DFT results

the first transition state in the aqueous cleavage of the Si-N bond of SiH-NH at a corner of the cage Si4(NH)6, whose other corners bear H (a cluster model of silicon nitride) by OH⁻ (3 further explicit waters, etchant at 1 mol/L, associative path; at this point: Si-O forms) was studied in B3LYP-D4/C-PCM, where its d(Si–N) for the bond to the leaving group equals 1.784 angstrom, its imaginary frequency magnitude equals 136 cm^-1, its Si-O distance (forming bond) equals 2.458 angstrom and its angle between the forming bond and the leaving-group bond equals 175 °.

Within CCSD(T)//ωB97X-D3(BJ), the gas-phase ion-pair formation e⁻ + NH2OH → NH2⁺ + OH⁻ + e⁻ (parent molecule: hydroxylamine) (remark: not checked against measurements) is found to have a thermochemical threshold at 0 K of 11.97 eV.